{"formula": "rhombohedral perovskite CuLaO3", "xc": "r2SCAN", "incompressibility [GPa]": 175}